First-principles data

Ti on Ga's site in zinc-blende GaAs (F-43m) (charge 0, spin 1/2, about D2d symmetry, nucleus: Ti with 4 As at 2.51 to 2.52 Å, part of the defect and with the most spin) was studied in PBEsol on HSE06 geometries (remark: not checked against measurements; a mean over unlike nuclei or directions; another electronic state than HSE06's), where its e²qQ/h of ⁴⁷Ti equals -8.71 MHz.
An Al atom (bonded to 3 O at 1.75 to 1.78 Å and 1 N at 1.84 Å; bonded to the added N; 1.7 Å into the amorphous Al2O3 from the interface) at an O vacancy with 2 N in place of 2 O beside it (charge +2; 0.6 Å into the amorphous Al2O3 from the interface) in a stack of amorphous InGaZnO4 capped with amorphous Al2O3 was studied in DFT-HSE06 (remark: one small model of the interface; includes a wider rearrangement of the stack; an unsure alignment; atoms move off their sites), where its IAO partial charge on Al in the ground state equals 1.31 e.
Within r2SCAN on r2SCAN+rVV10 geometries, reacted MoF6 (split into F5MoO (with O from the slab, on In) and F (on In)) on fluorinated bixbyite In2O3(111), with 3.4 bridging F per nm² (coverage 0.56 per nm²) (remark: other products may be lower) is found to have a change in vacuum level on adsorption (after minus before) of 0.26 eV.
Within PBE0-D3(BJ)//ωB97X-D3(BJ), the gas-phase reaction Rh(hfac)(CO) + HI → RhH(hfac)I(CO) (hfac: hexafluoroacetylacetonate) (remark: the same calculation in ωB97M-V missed its lab check on transition metals' reaction enthalpies) is found to have a reaction enthalpy ΔH_r (298 K) of -156.6 kJ/mol.
An N atom (in C3H8N; bonded to 2 C, and to 2 Mo of the surface) of reacted Zr(NEtMe)4 (split into C9H24N3Zr (on Mo and O) and C3H8N (on Mo)) on Mo(110), with half a layer of O in threefold hollows (2×1) (coverage 0.55 per nm²) was studied in r2SCAN+rVV10 (remark: other products may be lower), where its minimum N–C bond length equals 1.46 Å, its longest N–C bond equals 1.48 Å, its minimum adsorbate–substrate bond length d(N–Mo) equals 2.12 Å, its d_max(N–Mo_surf) equals 2.24 Å and its z − z(top heavy atom of the adsorbate-free surface) equals 0.7 Å.
Within HSE06 on r2SCAN+rVV10 geometries, strontium and hafnium co-doped AlN, hexagonal BN-like polymorph with planarity enforced, 8.33% and 8.33% of cation sites respectively (0 GPa, Al40Sr4Hf4N48 quasirandom supercell, single configuration) (remark: not checked against measurements) is found to have a total energy relative to the wurtzite structure of 256.0 meV per formula unit.
Within r2SCAN+rVV10, the reaction H(g) → H(surface) on initially clean NbN(100) after adsorption of 7.7 H atoms per nm² (0.78 nm² surface cell) (remark: not checked against measurements; a rebuilt layer, which a real surface needn't reach) is found to have an average ΔE of reaction over the coverage range from zero to the present coverage of -2.43 eV.
Within harmonic transition-state theory on optB88-vdW//rev-vdW-DF2, transfer of one H atom from adsorbed cyclo[C(CHCH2)CCCHCH] to the surface, giving cyclo[C(CHCH)CCCHCH]*, on the aluminum-terminated (100) facet of NiAl (remark: the same calculation in rev-vdW-DF2 missed its lab check on barriers) is found to have a decadic logarithm of the forward rate coefficient in s⁻¹ at 200 °C of 7.7, a decadic logarithm of the forward rate coefficient in s⁻¹ at 300 °C of 8.7, a decadic logarithm of the forward rate coefficient in s⁻¹ at 400 °C of 9.4 and a base-10 logarithm of the per-site reverse rate constant in s⁻¹ at 300 °C and unit coverages of 4.5.
Carbon incorporated on the oxygen sublattice next to silicon incorporated on the zirconium sublattice in m-zirconium oxide (charge +3, spin 1/2, on the O site with 3 Zr at a mean 2.09 Å, about C1 symmetry, nucleus: C with 2 O at 1.33 to 1.37 Å, 1 Si at 1.85 Å and 1 Zr at 2.73 Å, part of the defect and with the most spin) was studied in DD-PBE0 on HSE06 geometries, where its A_iso(¹³C) equals 104 MHz, its dipolar ¹³C hyperfine coupling constant T (A∥ = a_iso + 2T) equals 52.1 MHz and its net spin within the atom's Voronoi cell equals 0.539 electrons.
Within r2SCAN + harmonic transition-state theory, an extra O atom in amorphous ZrB2 (mean over cells, no tunneling) (remark: not checked against measurements; a most stable site has a host atom moved to another place, and a lower one may have been missed; mostly host atoms move at a saddle, so the prefactor is poor; a cell of the glass isn't fully settled; the settled glass's own saddles weren't calculated, which makes the barrier unsure; for H in metallic glasses such barriers are mostly above the measured ones; a learned potential made the glass; may be off by several orders of magnitude) is found to have a base-10 logarithm of the diffusivity in m²/s at 25 °C of -55.6, a base-10 logarithm of the diffusivity in m²/s at 100 °C of -45.7 and a base-10 logarithm of the diffusivity in m²/s at 400 °C of -28.4.
Within HSE06 on r2SCAN+rVV10 geometries, anatase TiO2 co-doped with 1 Bi and 1 Ta on Ti sites per 16 formula units (stress-free, lowest-energy arrangement identified) (remark: the same calculation in r2SCAN+rVV10 missed its lab check; the rutile cell can't hold a distortion that may lower it; these methods wrongly put other TiO2 phases below rutile) is found to have a total energy with respect to the rutile phase of -78.3 meV per formula unit.
gaseous PMe2(tBu) (name: (tert-butyl)dimethylphosphine) was studied in PBE0-D3(BJ)//ωB97X-D3(BJ), where its vertical IE equals 8.02 eV.
Within PBE0-D3(BJ)//ωB97X-D3(BJ), the exit-channel complex of the protolysis IrF6(g) + CH3CH2OH(g) → Ir(CH3CH2O)F5(g) + HF(g) (S = 3/2) (remark: not checked against measurements; strong spin-orbit coupling is left out) is found to have a H − H(separated reactants) at 298 K of -91.9 kJ/mol.
Hf on Si's site near the interface of HfO2 on Si(001) (0.4 Å into the amorphous HfO2 from interface 2, the lower (001) face of Si against HfO2, at a site bonded to 2 O + 2 Si) was studied in TASK (remark: one site in one model; one charge is only metastable; includes a wider rearrangement of the stack; the same calculation in HSE06 missed its lab check), where its thermodynamic transition level ε(0/-1) relative to the Si valence band maximum equals 1.44 eV.
A C atom (in C4H15HfN4; bonded to 3 H and N; one of 4 alike) of the adsorbed product of the step N-Hf(NMe2)3* + N2H4 → N-Hf(NMe2)2(NHNH2)* + HNMe2 (earlier: Hf(NMe2)4 binds at N-H and loses NMe2 as HNMe2) on β-Si3N4(0001) with 6.0 NH2 and 6.0 NH per nm² (coverage 0.67 per nm²) was studied in PBEsol ΔSCF on r2SCAN+rVV10 geometries (remark: not checked against measurements; the product may have lower forms), where its C 1s CLS referenced to C bonded to 3 H and N in free Hf(NMe2)4, average of 8 like atoms equals -1.67 eV.
The etch step CH3Cl(g) → CH3 (on 1 Ge) + Cl (on 1 Si) (CH3Cl breaking its C-Cl bond) on clean Si0.5Ge0.5(100) p(2×2) with asymmetric dimers (1.22 nm² surface cell) was studied in RPBE//r2SCAN+rVV10 (remark: not checked against measurements; one random arrangement of the alloy), where its E(TS) − E(adsorbed reactants) equals 0.25 eV, its transition-state energy minus the sum of the isolated reactant energies equals 0.36 eV, its reverse barrier equals 2.33 eV and its effective barrier (largest energy rise from an earlier to a later state along the pathway) equals 0.36 eV.
Within r2SCAN+rVV10, GaSe-prototype InS (one layer) over a polar α-In2Se3-prototype In2S3 monolayer (1×1 on 1×1 cells, the polar layer strained to fit) (remark: not checked against measurements) is found to have a biaxial strain of the α-In2Se3-type In2S3 layer of -0.31 %, a size of the electrostatic potential jump across an isolated α-In2Se3-type In2S3 layer strained to this lattice of 1.648 V and a biaxial strain of the GaSe-type InS layer of 0.00 %.
[HfF4(H2O)4] in aqueous solution (singlet complex with a dodecahedral structure) was studied in B3LYP-D4/C-PCM with no outer waters, where its maximum harmonic frequency ω_max equals 3831 1/cm.
Within r2SCAN+rVV10, the reaction O-H* + SiH3(NiPr2) → O-SiH3* + HNiPr2 (first ligand exchange) on Si(111), with one OH on each top Si atom (1.15 nm² cell) (remark: not checked against measurements) is found to have an energy change on reactant adsorption (adsorbed minus separated) of -0.60 eV, an E(separated products) − E(separated reactants) of -0.74 eV, a relative energy of the adsorbed product state before desorption (separated reactants = 0) of -1.09 eV and a ΔE_des (gaseous product) of 0.35 eV.
The reaction CoCp2 → Co(C5H5)* + C5H5* (dissociative adsorption) on Co(0001) surface, no adsorbates or surface termination groups (0.84 nm² surface cell) was studied in rev-vdW-DF2//r2SCAN+rVV10 (remark: not checked against measurements), where its energy of adsorption before reaction, with negative values for bound states equals -0.92 eV, its energy of reaction, from isolated reactants to product equals -2.47 eV and its energy change from the separated reactants to the product, at the best site located equals -2.77 eV.
Within B3LYP-D4/C-PCM, the intermediate in the aqueous oxidation of the Si-Ge bond of SiH2-Ge on an edge of a ten-atom cage cut from silicon and capped with H, as on a (100) face, with Si elsewhere (a cluster model of SiGe) by H2O2 (3 further explicit waters, etchant at 1 mol/L, multistep oxidation; at this point: adduct) is found to have a length of the Si–Ge bond to the leaving group of 2.555 Å, a length of the new Si-O bond of 1.926 Å and an angle between the newly formed bond and the leaving-group bond of 169 °.
An In atom (bonded to 6 O; 3.99 Å from the defect) at interstitial H (charge -1; as H on metal; nearest metals Zn at 1.6 Å, Zn at 1.7 Å, Zn at 2.7 Å, In at 2.9 Å and Zn at 3.2 Å) in non-crystalline In-Zn oxide of metal composition In:Zn = 1:3 was studied in LAK on r2SCAN geometries (remark: such values missed their lab check, which had only other elements; a learned potential made the glass; usually not the lowest form at this charge; includes a lasting rearrangement of the glass), where its ¹¹⁵In nuclear quadrupole coupling constant (C_Q) equals -201 MHz.
The reaction O-SiH3* + MeOH → O-SiH2(OMe)* + H2 (co-reactant's ligand exchange; following O-H* + SiH3(NiPr2) → O-SiH3* + HNiPr2; the grafted Si is bonded to one O of the surface) on α-cristobalite SiO2(101) with 4.9 single silanols per nm² (1.63 nm² cell) was studied in r2SCAN+rVV10, where its ΔZPE‡ relative to the adsorbed pre-reaction complex equals -0.11 eV, its vibrational zero-point contribution to the saddle-point energy relative to the reactants at infinite separation equals -0.05 eV, its zero-point energy correction to the adsorption energy before reaction equals 0.07 eV and its ZPE correction to the reaction energy from separated reactants to separated products equals -0.15 eV.
Within RPBE on rescaled rev-vdW-DF2 geometries, subsurface interstitial O under the Co/Si-terminated CoSi2(110) surface (the most weakly bound atom of an adsorbed layer of 9.9 O atoms/nm² (8 per cell), with the others left on the surface, most stable site up to 2.15 Å deep) (remark: the same calculation in rev-vdW-DF2 missed its lab check on pure metals; metastable, as a structure with a displaced host atom lies lower) is found to have a relative energy (on-surface oxygen taken as zero) of 1.19 eV.
Within r2SCAN-D4//ωB97X-D3(BJ), the gas-phase dissociative ionization e⁻ + Si(NH2)(NMe2) → Si(NH2) + NMe2⁺ (rearranged) + 2 e⁻ (remark: not checked against measurements) is found to have a reaction threshold energy from thermochemistry at 0 K of 9.47 eV.
Within ωB97X-D3(BJ), the product adduct in the gas-phase ligand-exchange reaction of In(C2H5)Cl2 with Zn(C2H5)2 to give In(C2H5)2Cl and Zn(C2H5)Cl (multiplicity: singlet) is found to have a distance between the In and Cl atoms whose bond is broken in the reaction of 2.57 Å, a bond order (Mayer) of the In–Cl bond broken on going from reactants to products of 0.41, a distance between the Zn and C atoms whose bond is broken in the reaction of 4.83 Å, a bond order (Mayer) of the Zn–C bond broken on going from reactants to products of 0.00, a separation of the indium and carbon atoms between which the reaction forms a bond of 2.13 Å and an In-C MBO (bond formed on reaction) of 1.03.
Li on Ga's site next to P on N's site in wurtzite GaN (P63mc) (charge -1, spin 1/2, about C3v symmetry) was studied in PBEsol on HSE06 geometries, where its spin population summed over all Ga atoms equals 0.08 electrons, its spin population summed over all Li atoms equals 0.04 electrons, its spin population summed over all N atoms equals 0.46 electrons and its spin population summed over all P atoms equals 0.42 electrons.
Within r2SCAN+rVV10, an adsorbed zinc cluster of 3 atoms on clean TiC(100) (unreacted with the surface) (remark: this method missed its lab check) is found to have a relative energy of the upright or heaped isomer with respect to the flat-lying isomer of 0.33 eV.
the gas-phase protonolysis Ir(hfac)(CO)2 + HI → IrI(CO)2 + Hhfac (Hhfac: hexafluoroacetylacetone (enol), hfac: hexafluoroacetylacetonate) was studied in PW6B95-D3(BJ)//ωB97X-D3(BJ) (remark: the same calculation in ωB97M-V missed its lab check on activation energies; a far lower saddle may exist), where its enthalpy of the singlet transition state for step 2 of 2 relative to the separated reactants at 298 K equals 24.7 kJ/mol.
O-site vacancy in the amorphous phase of InGaZnO4 (model 4 (168 atoms/cell)) was studied in HISS + transition-state theory with r2SCAN prefactors (remark: a learned potential made the glass; not checked against measurements), where its lg(D_0 / cm² s⁻¹), charge state +2, Arrhenius fit over 100–400 °C equals -0.8.
An arsenic monovacancy in zinc-blende aluminium arsenide (F-43m, #216) (total spin moment of 1 μB in the +2 charge state and 0 μB in the +1 charge state) was studied in DD-r2SCAN + one-dimensional multiphonon theory with HSE06 coupling (remark: one charge is never the lowest (negative U); other routes probably dominate; such values missed their lab check badly, and real capture can be far faster), where its hole capture cross section by direct multiphonon emission at room temperature for the defect in charge state +1 equals 3.7e-21 cm².
AlP (F-43m) with Cd on 3.12% of the Al sites (7.6×10²⁰ cm⁻³) (periodic array of neutral dopants, at the undoped r2SCAN lattice, no spin-orbit coupling) was studied in DFT-r2SCAN (remark: not checked against measurements), where its root-mean-square matrix element for hole scattering by dopants, multiplied by the cell volume, at wavevector transfer 0.57 Å⁻¹ and 0.15 eV from the band edge equals 97 eV Å³.